crystal & symmetry & case & theory & remark & result \\
\hline
ferroelectric orthorhombic hafnium dioxide & - & F replacing O (FO), charge 0, spin 1/2, on the O site with 3 Hf at a mean 2.10 Å, about C1 symmetry, nucleus: O with 4 Hf at 2.12 to 2.21 Å, 2.14 Å from the atom with the most spin & DD-PBE0 on HSE06 geometries & this charge is never the stable one; the electron may be partly the host's own & isotropic hyperfine parameter a for ¹⁷O -9.37 MHz; ¹⁷O anisotropic HFCC A$_{aniso}$ (A∥ = A$_{iso}$ + 2A_aniso) -7.31 MHz; quadrupolar coupling constant χ of oxygen-17 0.80 MHz; spin-up minus spin-down electron count in the atom's Voronoi cell 0.095 electrons \\
alpha-aluminium oxide & - & Mg replacing Al (MgAl), charge 0, spin 1/2, about C1 symmetry, nucleus: O with 4 Al at 1.88 to 2.04 Å, 2.46 Å from the atom with the most spin & HSE06 & - & isotropic hyperfine parameter a for ¹⁷O -22.6 MHz; ¹⁷O anisotropic HFCC A$_{aniso}$ (A∥ = A$_{iso}$ + 2A_aniso) -30.5 MHz; quadrupolar coupling constant χ of oxygen-17 -1.40 MHz; asymmetry of the EFG tensor 0.77; spin-up minus spin-down electron count in the atom's Voronoi cell 0.177 electrons; site-projected net spin of s character (PAW sphere) 0.004 electrons \\
zircon-type hafnium orthosilicate & - & Hf-site vacancy (VHf), charge -1, spin 1/2, about C1 symmetry, nucleus: O with 1 Si at 1.63 Å and 2 Hf at 2.11 to 2.33 Å, 2.74 Å from the atom with the most spin & r2SCAN on HSE06 geometries & this charge is never the stable one; in a test radical the isotropic part was over 25% off the all-electron value & isotropic hyperfine parameter a for ¹⁷O -8.37 MHz; ¹⁷O anisotropic HFCC A$_{aniso}$ (A∥ = A$_{iso}$ + 2A_aniso) -7.38 MHz \\
alpha-quartz silicon dioxide & P3$_{2}$21 & P–N complex (PSi–NO), charge +1, spin 1/2, about C1 symmetry, nucleus: O with 2 Si at 1.60 to 1.62 Å, 2.7 Å from the atom with the most spin & DD-PBE0 on HSE06 geometries & - & isotropic hyperfine parameter a for ¹⁷O -1.47 MHz; ¹⁷O anisotropic HFCC A$_{aniso}$ (A∥ = A$_{iso}$ + 2A_aniso) -2.06 MHz; quadrupolar coupling constant χ of oxygen-17 -5.37 MHz; spin-up minus spin-down electron count in the atom's Voronoi cell 0.009 electrons \\
monoclinic gallia & - & N–F complex (NO–FO), charge +1, spin 1/2, on the O site with 3 Ga at a mean 1.91 Å and the O site with 3 Ga at a mean 1.87 Å, about C1 symmetry, nucleus: O with 3 Ga at 1.80 to 1.97 Å, 2.88 Å from the atom with the most spin & HSE06 & - & isotropic hyperfine parameter a for ¹⁷O -7.41 MHz; ¹⁷O anisotropic HFCC A$_{aniso}$ (A∥ = A$_{iso}$ + 2A_aniso) -4.96 MHz; quadrupolar coupling constant χ of oxygen-17 6.18 MHz; asymmetry of the EFG tensor 0.13; spin-up minus spin-down electron count in the atom's Voronoi cell 0.028 electrons; site-projected net spin of s character (PAW sphere) 0.001 electrons \\
monoclinic ZrO2 & P21/c & Fe on Zr's site, charge 0, spin 2, about C1 symmetry, nucleus: O with 1 Fe at 2.00 Å and 3 Zr at 2.20 to 2.36 Å, 2.0 Å from the atom with the most spin & HSE06 & the ground state is unsure & isotropic hyperfine parameter a for ¹⁷O -3.54 MHz; ¹⁷O anisotropic HFCC A$_{aniso}$ (A∥ = A$_{iso}$ + 2A_aniso) 2.19 MHz; quadrupolar coupling constant χ of oxygen-17 -4.26 MHz; asymmetry of the EFG tensor 0.16; spin-up minus spin-down electron count in the atom's Voronoi cell -0.023 electrons; site-projected net spin of s character (PAW sphere) 0.001 electrons \\
monoclinic HfZrO$_{4}$ (HZO) & Pc & La replacing Hf (LaHf), polar orthorhombic phase, Hf and Zr in alternate (001) planes, charge +2, spin 3/2, about C1 symmetry, nucleus: O with 2 Hf at 2.14 to 2.19 Å, 1 O at 2.29 Å and 1 Zr at 2.31 Å, with the most spin & DD-PBE0 on HSE06 geometries & a lower, rearranged state exists; the defect's images may have set the spin's place & isotropic hyperfine parameter a for ¹⁷O -17.9 MHz; ¹⁷O anisotropic HFCC A$_{aniso}$ (A∥ = A$_{iso}$ + 2A_aniso) -30.9 MHz; quadrupolar coupling constant χ of oxygen-17 -9.00 MHz; spin-up minus spin-down electron count in the atom's Voronoi cell 0.603 electrons \\
monoclinic InGaZnO$_{4}$ (IGZO) & P2/m & Zn-site vacancy (VZn), Ga and Zn ordered in rows, charge +1, spin 1/2, about C1 symmetry, nucleus: O with 1 O at 1.32 Å and 1 In at 2.37 Å, part of the defect and with the most spin & PBEsol on HSE06 geometries & the state is in doubt & isotropic hyperfine parameter a for ¹⁷O -29.9 MHz; ¹⁷O anisotropic HFCC A$_{aniso}$ (A∥ = A$_{iso}$ + 2A_aniso) -80.2 MHz; quadrupolar coupling constant χ of oxygen-17 16.3 MHz; spin-up minus spin-down electron count in the atom's Voronoi cell 0.480 electrons \\
sinoite (disilicon dinitride oxide) & - & Al replacing Si (AlSi), charge +1, spin 1, about C1 symmetry, nucleus: O with 2 Si at 1.61 to 1.64 Å, 2.71 Å from the atom with the most spin & DD-PBE0 on HSE06 geometries & - & isotropic hyperfine parameter a for ¹⁷O -2.16 MHz; ¹⁷O anisotropic HFCC A$_{aniso}$ (A∥ = A$_{iso}$ + 2A_aniso) -2.76 MHz; quadrupolar coupling constant χ of oxygen-17 -5.42 MHz; spin-up minus spin-down electron count in the atom's Voronoi cell 0.028 electrons \\